Simulation summary

Task: estimate the MACE-MPA-0+D3(BJ) (machine-learned potential) result for SrSO3 (P21/m).
Answer: volume per atom 15 Å³/atom